DFT results

HSE03 predicts that a 2D sheet of alpha-HfNCl (2 layers) has an electron affinity χ of 3.7 eV.

revPBE predicts that the (0001) surface of rhombohedral Bi [R-3m] (3.9 Å film) has an electron affinity χ of 4.0 eV.

LDA predicts that a (110) film of TiSnS4 (about 8 Å thick (on the ordered crystal's own axes)) has an electron affinity χ of 5.8 eV.

RPBE gives a 2D sheet of Sc$_3$Sb$_5$Te$_{12}$ (remark: doubtful) an electron affinity χ of 4.3 eV.

PBE+D4 gives the (11-20) surface of HgCdSe2 [P3m1] (6.6 Å film) an electron affinity χ of 4.2 eV.

rSCAN gives a (001)-oriented slab of AlN (about 8 Å thick) an electron affinity χ of 1.2 eV.

PBE predicts that the (11-20) surface plane of hexagonal SiPb [No. 186] (4.4 Å film) has an electron affinity χ of 4.3 eV.

r2SCAN predicts that the (010) surface plane of orthorhombic TlVO$_3$ [No. 57] (21.9 Å film) has an electron affinity χ of 4.2 eV.